Calculated properties

* AlAsPSb in #115: PET-MAD-S 1.6 (machine-learned potential) (remark: without LO-TO splitting) top optical phonon 382 cm⁻¹
* GePbSe2Sn2Te2 in #6, -0.8% biaxial strain in the (001) plane: HISS calculated band gap 0.5 eV